Task: estimate the r2SCAN result for LiAlH4 (lithium aluminum hydride) (P3121).
Answer: modulus of elasticity in shear 4 GPa and Young's modulus (Y) 10 GPa